When the reaction SiI3OCH(CH2N(CH3)2)(CH3)* → SiI2OCH(CH2N(CH3)2)(CH3)* + I* on Si-terminated NiSi2(111) is calculated with RPBE//rev-vdW-DF2 (remark: not checked against measurements), the reaction energy with each species adsorbed separately is -0.94 eV. When the etch step (*Si)2(*SiH)SiF + HF(g) → (*Si)(*SiH)SiF2 + *SiH (HF breaking the Si-Si back bond; doped with As; As in place of a subsurface Si, two bonds from the site) on hydrogen-passivated Si(100)-2×1 surface with one hydrogen atom on each dimer atom (1.18 nm² cell) is calculated with HSE06-D3(BJ)//r²SCAN+rVV10 (remark: not checked against measurements; a state is metallic, and so sensitive to the k-mesh; for very heavy doping, and the dopant's effect is uncertain by about 0.1 eV; its electronic state is in doubt), the reaction energy ΔE$_{r}$ (product relative to isolated reactants) is -0.52 eV. We ran r²SCAN+rVV10 on the reaction Si-C + H2O → Si-OH + H-C of one molecule with one Si-C bond in CH$_{2}$-bridged OSG (SiCOH) with CH$_{2}$ at 25% of the bridging sites (modeled as Si$_{32}$C$_{16}$O$_{48}$H$_{32}$) (at one 1.86 Å bond picked as typical, with the attacked Si bonded to 3 O and 1 C, and the leaving C to 2 H and 2 Si at angles of 106°, 109° and 117° to the bond) (remark: this method missed its lab check on reaction energies; the glass is a bond-switching model) and found that its ΔE$_{rxn}$ (vs. free molecule + empty glass, negative = favourable) is -0.35 eV. When N$_{2}$H$_{4}$(ads) → 2 NH$_{2}$(ads) on Rh(111) with 6.0 preadsorbed Cl atoms per nm² (1.01 nm² cell) is calculated with r²SCAN+rVV10//rev-vdW-DF2 (remark: not checked against measurements; the slab's lower magnetic state isn't used), the reaction energy with each species adsorbed separately is -0.63 eV. We ran r²SCAN+rVV10 on the etch step *AlF2 + *F → AlF3(g) (the Al is an adatom, and takes F from the terrace) on RuAl(110) with 1.0 F per nm² on its terrace (1.00 nm² cell) (remark: not checked against measurements; r2SCAN+rVV10's magnetism here may be an artefact) and found that its ΔE$_{rxn}$ including desorption of the products is 1.48 eV, its reaction energy excluding product desorption is -0.37 eV, its product desorption energy is 1.85 eV, its reaction energy to the adsorbed product in its lowest form found is -0.43 eV and its desorption energy of the gaseous product from its lowest adsorbed form found is 1.91 eV. When surface decomposition of CH$_{3}$C(CH$_{2}$)CH$_{3}$* to CH$_{3}$C(CH$_{2}$)CH$_{2}$* + H* on the Si termination of tetragonal-phase MoSi$_{2}$(112) is calculated with rev-vdW-DF2 (remark: not checked against measurements), the reaction energy with each species adsorbed separately is -0.22 eV. When the reaction Si-N + HBr → Si-Br + H-N of one molecule with one Si-N bond in hydrogenated a-SiCN containing 39 atom % H (Si$_{36}$N$_{22}$C$_{28}$H$_{54}$ supercell) (at one 1.79 Å bond picked for a low product, with the attacked Si bonded to 4 N, and the leaving N to 3 Si at angles of 112° and 127° to the bond) is calculated with r²SCAN+rVV10 (remark: this method missed its lab check on reaction energies; the glass is a bond-switching model), the ΔE$_{rxn}$ (vs. free molecule + empty glass, negative = favourable) is -1.67 eV. When the reaction O-[C3H9Si]* + Hf(NMe2)4 → O-Hf(NMe2)3* + [C3H9Si]NMe2 (Hf(NMe2)4 = tetrakis(dimethylamido)hafnium) at a full inhibitor layer of (dimethylamino)trimethylsilane (bound by SiMe3(NMe2) + H* → SiC3H9* + C2H7N; 2.7 per nm²), less one molecule per cell, on a-MoO$_{3}$ surface (4.1 OH nm⁻²) representing the native oxide of molybdenum (1.46 nm² cell) is calculated with HSE06-D3(BJ)//r²SCAN+rVV10 (remark: not checked against measurements; its electronic state is in doubt; may be too low, as electrons probably enter the slab's coarsely sampled conduction band; one patch of a glass that a learned potential made), the reaction energy to the adsorbed products, relative to the separated reactants is -0.53 eV. When the reaction SiI* → I* + Si* on Ni/Si-terminated NiSi(111) is calculated with rev-vdW-DF2 (remark: not checked against measurements), the reaction energy with each species adsorbed separately is -0.36 eV. We ran rev-vdW-DF2//r²SCAN+rVV10 on the reaction Hf(NEtMe)4 → C12H31HfN4* + H* (by C-H scission; Hf(NEtMe)4 = tetrakis(ethylmethylamido)hafnium) at a full inhibitor layer of acetic acid (bound by AcOH → C2H3O2* + ½ H2; 6.7 per nm²) on bare copper(111) (1.48 nm² cell) (remark: not checked against measurements; a product has no bond to the surface, and might desorb; the inhibitors move aside, over an unknown barrier) and found that its reaction energy to the adsorbed products, relative to the separated reactants is 1.29 eV. When the reaction Si-H* + MoOCl4 → Si-Cl* + MoHOCl3 on (0001) face of 4H-SiC with a single hydrogen atom on every outermost silicon (0.98 nm² cell) is calculated with rev-vdW-DF2//r²SCAN+rVV10 (remark: not checked against measurements; on the hexagonally stacked one of this polytype's two terraces), the reaction energy to the adsorbed products, relative to the separated reactants is -0.63 eV, the ΔE, separated reactants → separated products is -0.29 eV and the desorption energy of the gaseous by-product is 0.33 eV. We ran r²SCAN+rVV10//rev-vdW-DF2 on TiBr$_{4}$* → TiBr$_{3}$* + Br* on the Si/Ti-terminated C54-TiSi$_{2}$(131) surface (lattice parameters a < b < c) (remark: this method puts whole depositions too far uphill) and found that its reaction energy with each species adsorbed separately is -0.89 eV.